Simulation summary

lead [I4_1/amd, #141] / r²SCAN / calculated E_gap 0.00 eV; vs experiment: Pb (phase not stated): band gap 0 eV (a metal, no gap)
FeCo3Ga2 [P4/mmm], (101) surface, 8.1 Å film / HSE / calculated E_gap 0.00 eV